rock-salt TiN in Fm-3m, -2.4% uniaxial strain along [111] by MEAM (force field) → elastic strain energy 6.425 meV/atom, uniaxial stress (+ tensile, − compressive) -8.721 GPa
SnCdTe2 in P-6m2 by DFT (r2SCAN) → calculated energy gap 0.00 eV
ordered ZnSn$_{0.5}$Ge$_{0.5}$N$_2$ in Pc, no. 7, under 7.5 GPa pressure by PET-OMat-S+D3(BJ) (machine-learned potential) → cell volume per atom 12.0 Å³/atom
Ge3Si3N8 in Imm2, +3% biaxial strain in the (001) plane, other dimensions held by PBE0@PBE → calculated direct gap E$_g$,dir 3.863 eV